First-principles data

Σ7 (321)[-111] symmetric tilt grain boundary in fcc Ir by PBEsol + Landauer transport (remark: the same calculation in r2SCAN missed its lab check) -> area-specific resistance 0.724 fΩ m², average electron reflection coefficient 59.4 %, G/A (Landauer) 0.8195 ×10¹⁵ S/m²
gas-phase dissociative electron attachment e⁻ + ZrMeCl3 → ZrCl3⁻ + CH3 by CCSD(T)//ωB97X-D3(BJ) (remark: not checked against measurements; a ground state's spin is unsure) -> E$_{th}$ (thermochemical, 0 K) 1.54 eV
α-As$_2$Te$_3$ [C2/m], substitutional C impurity at the As site (CAs), 4i Wyckoff site, 3 Te neighbours, mean distance 2.67 Å by G₀W₀@r2SCAN + r2SCAN+rVV10 relaxation energies (remark: a lower state may be missing; spin-orbit coupling matters here, and is left out; not converged with the cell's size; not checked against measurements) -> donor level (+1/0) above E$_v$ 0.50 eV
HfZrO4 [Cmmm], Pb on Hf's site, with the pure elements as reservoirs by r2SCAN with HSE06 band edges (remark: not checked against measurements) -> defect formation energy at mid-gap 8.65 eV, q minimizing the formation energy E$_f$(q) at E$_F$ = E$_g$/2 above the VBM 0.00 e